Simulation summary

[r2SCAN on r2SCAN+rVV10 geometries] amorphous SiO2 (low density), reaction Si-O + HF → Si-F + H-O of one molecule with one Si-O bond, for one representative 1.62 Å Si–O bond, attacked Si coordinated by 4 O, leaving O by 2 Si, Si–O–Si angle 125° (remark: barely checked against measurements; the glass is a bond-switching model; probably about 0.2 eV too low, to judge by coupled cluster on molecules; the attacked bond doesn't fully break): ETS (vs. free gas + empty glass) = 1.07 eV, Ea (from the molecule's lowest state next to the bond) = 1.08 eV